Calculations on a silicon monovacancy neighboring a titanium-for-silicon substitution in 4H-SiC (global-minimum configuration found for each charge state) with hybrid DFT (HSE06) (remark: not checked against measurements) yield a V_rel (q = -2, EF = VBM) of 8.1 Å3, a charge-state -2 relaxation volume, Fermi level pinned to the conduction band edge of 7.4 Å3, a formation energy shift per percent of tensile biaxial (001) strain, q = -2, at EF = EV of -160 meV/%, a rate of change of the formation energy with uniaxial-stress tensile strain along [100], q = -2, Fermi energy at the valence band edge, lowest value over orientations of -84 meV/% and a max. dE_f/dε over orientations (uniaxial stress ∥ [100], tensile ε > 0, q = -2, EF = E_VBM) of -53 meV/%.
Calculations on a nitrogen-for-oxygen substitution neighboring an indium-for-hafnium substitution in monoclinic HfO2 (global-minimum configuration found for each charge state) with DD-r²SCAN (remark: not checked against measurements) yield a V_rel (q = +1, EF = VBM) of 5.0 Å3 and a charge-state +1 relaxation volume, Fermi level pinned to the conduction band edge of 6.2 Å3.
Calculations on a substitutional platinum dopant neighboring a substitutional aluminum dopant in Si (global-minimum configuration found for each charge state) with hybrid DFT (HSE06) yield a relaxation volume in charge state 0 of 3.3 Å3, a lower bound over defect orientations of the formation energy change per unit tensile biaxial strain in the (001) plane, defect charge 0 of -65 meV/%, a maximum dE_f/dε over defect orientations for biaxial tensile strain in the (001) plane, charge state 0 of -6 meV/%, a dE_f/dε for uniaxial stress ∥ [110] (ε > 0 in tension, q = 0, min. over orientations) of -84 meV/% and a highest slope of formation energy vs. tensile strain among defect orientations, uniaxial stress along [110], charge 0 of 23 meV/%.
With DFT (r2SCAN), we obtain for Br migration by the interstitial mechanism in Ti2N (P42/mnm) (at the highest saddle for diffusion along [001], Br next to 6 Ti and 6 N) (remark: rough, from a coarse k-mesh) a defect relaxation volume of 15.6 Å3.
Calculations on a strontium-for-zirconium substitution neighboring a fluorine-for-oxygen substitution in monoclinic ZrO2 (P21/c) (global-minimum configuration found for each charge state) with hybrid DFT (HSE06) (remark: not checked against measurements) yield a V_rel (q = -1, EF = VBM) of 12.6 Å3, a charge-state -1 relaxation volume, Fermi level pinned to the conduction band edge of 13.2 Å3, a formation energy shift per percent of tensile biaxial (001) strain, q = -1, at EF = EV of -241 meV/% and a slope of defect formation energy vs. tensile strain, uniaxial stress along [100], charge -1, Fermi level at the valence band edge of -113 meV/%.
With DD-r²SCAN, we obtain for a gallium monovacancy neighboring an iron-for-gallium substitution in gallium nitride (GaN) (global-minimum configuration found for each charge state) (remark: the spin is unsure; not checked against measurements) a V_rel (q = +1, EF = VBM) of 6.8 Å3, a charge-state +1 relaxation volume, Fermi level pinned to the conduction band edge of 12.8 Å3, a formation energy shift per percent of tensile biaxial (001) strain, q = +1, at EF = EV of -163 meV/%, a rate of change of the formation energy with uniaxial-stress tensile strain along [100], q = +1, Fermi energy at the valence band edge, lowest value over orientations of -58 meV/% and a max. dE_f/dε over orientations (uniaxial stress ∥ [100], tensile ε > 0, q = +1, EF = E_VBM) of -48 meV/%.
Calculations on Li on Zn's site next to S on O's site in wurtzite ZnO (P63mc) (in its lowest form at each charge) with DFT (r2SCAN) (remark: not checked against measurements) yield a V_rel (q = +1, EF = VBM) of 10.9 Å3, a charge-state +1 relaxation volume, Fermi level pinned to the conduction band edge of 12.6 Å3, a formation energy shift per percent of tensile biaxial (001) strain, q = +1, at EF = EV of -141 meV/%, a rate of change of the formation energy with uniaxial-stress tensile strain along [100], q = +1, Fermi energy at the valence band edge, lowest value over orientations of -44 meV/% and a max. dE_f/dε over orientations (uniaxial stress ∥ [100], tensile ε > 0, q = +1, EF = E_VBM) of -33 meV/%.
With DFT (r2SCAN), we obtain for a fluorine-for-oxygen substitution neighboring an aluminum-for-magnesium substitution in magnesium oxide (MgO) (global-minimum configuration found for each charge state) (remark: the pair may not be bound; not checked against measurements) a V_rel (q = +2, EF = VBM) of 1.4 Å3, a charge-state +2 relaxation volume, Fermi level pinned to the conduction band edge of 21.0 Å3, a lowest (most negative or least positive) strain derivative of the formation energy among defect orientations, (001) biaxial tension, charge state +2, Fermi level at the valence band maximum of -30 meV/%, a largest (most positive) strain derivative of the formation energy among defect orientations, (001) biaxial tension, charge state +2, Fermi level at the valence band maximum of 1 meV/%, a rate of change of the formation energy with uniaxial-stress tensile strain along [110], q = +2, Fermi energy at the valence band edge, lowest value over orientations of -14 meV/% and a max. dE_f/dε over orientations (uniaxial stress ∥ [110], tensile ε > 0, q = +2, EF = E_VBM) of 1 meV/%.
With DFT (PBEsol), we obtain for a copper interstitial defect in rutile GeO2 (P42/mnm) (at the lowest point of the migration energy curve) (remark: a rival form or path lies close; not checked against measurements) a V_rel (q = +1, EF = VBM) of 13.8 Å3 and a charge-state +1 relaxation volume, Fermi level pinned to the conduction band edge of 22.0 Å3.
With hybrid DFT (HSE06), we obtain for a magnesium-for-gallium substitution neighboring an arsenic antisite on the gallium site in gallium arsenide (GaAs) (global-minimum configuration found for each charge state) a relaxation volume in charge state 0 of 13.8 Å3, a lower bound over defect orientations of the formation energy change per unit tensile biaxial strain in the (001) plane, defect charge 0 of -72 meV/%, a maximum dE_f/dε over defect orientations for biaxial tensile strain in the (001) plane, charge state 0 of -71 meV/%, a dE_f/dε for uniaxial stress ∥ [110] (ε > 0 in tension, q = 0, min. over orientations) of -47 meV/% and a highest slope of formation energy vs. tensile strain among defect orientations, uniaxial stress along [110], charge 0 of -24 meV/%.
Calculations on a bromine interstitial defect in cubic BN (at the lowest point of the migration energy curve) with DFT (r2SCAN) (remark: a rival form or path lies close; not checked against measurements) yield a V_rel (q = -1, EF = VBM) of 28.9 Å3 and a charge-state -1 relaxation volume, Fermi level pinned to the conduction band edge of 28.4 Å3.
With DD-r²SCAN, we obtain for a vacancy of Ge next to interstitial F in diamond-cubic Ge (Fd-3m) (in its lowest form at each charge) a relaxation volume in charge state 0 of -3.4 Å3, a lower bound over defect orientations of the formation energy change per unit tensile biaxial strain in the (001) plane, defect charge 0 of -19 meV/%, a maximum dE_f/dε over defect orientations for biaxial tensile strain in the (001) plane, charge state 0 of 98 meV/%, a dE_f/dε for uniaxial stress ∥ [110] (ε > 0 in tension, q = 0, min. over orientations) of -36 meV/% and a highest slope of formation energy vs. tensile strain among defect orientations, uniaxial stress along [110], charge 0 of 132 meV/%.
Calculations on As on Si's site next to S on O's site in α-quartz SiO2 (P3221) (in its lowest form at each charge) with DD-r²SCAN (remark: not checked against measurements) yield a relaxation volume in charge state 0 of 31.3 Å3.
Calculations on a calcium-for-aluminum substitution neighboring a carbon-for-nitrogen substitution in aluminum nitride (AlN) (global-minimum configuration found for each charge state) with hybrid DFT (HSE06) (remark: the pair may not be bound; not checked against measurements) yield a V_rel (q = -2, EF = VBM) of 17.1 Å3, a charge-state -2 relaxation volume, Fermi level pinned to the conduction band edge of 3.1 Å3, a formation energy shift per percent of tensile biaxial (001) strain, q = -2, at EF = EV of -683 meV/% and a slope of defect formation energy vs. tensile strain, uniaxial stress along [100], charge -2, Fermi level at the valence band edge of -242 meV/%.
Calculations on a hydrogen interstitial defect neighboring an aluminum-for-zinc substitution in sphalerite (ZnS) (global-minimum configuration found for each charge state) with DD-r²SCAN (remark: not checked against measurements) yield a relaxation volume in charge state 0 of 1.3 Å3, a formation energy sensitivity to equibiaxial tensile strain in the (001) plane for the defect with charge 0, ∂E_form/∂ε of -5 meV/%, a dE_f/dε for uniaxial stress ∥ [110] (ε > 0 in tension, q = 0, min. over orientations) of -14 meV/% and a highest slope of formation energy vs. tensile strain among defect orientations, uniaxial stress along [110], charge 0 of 9 meV/%.
With DD-r²SCAN, we obtain for a substitutional tin dopant neighboring a substitutional beryllium dopant in cubic diamond (C) (global-minimum configuration found for each charge state) a relaxation volume in charge state 0 of 15.8 Å3, a formation energy sensitivity to equibiaxial tensile strain in the (001) plane for the defect with charge 0, ∂E_form/∂ε of -826 meV/%, a dE_f/dε for uniaxial stress ∥ [110] (ε > 0 in tension, q = 0, min. over orientations) of -526 meV/% and a highest slope of formation energy vs. tensile strain among defect orientations, uniaxial stress along [110], charge 0 of -292 meV/%.